CoRh2S4 (Fd-3m): calculated and measured properties

### Lattice constant a
| source | value | notes |
|---|---|---|
| r2SCAN | 9.604 Å | calculated |
| PBEsol | 9.515 Å | calculated |
| lab | 9.74 Å | spinel |
| lab | 9.71 Å | spinel |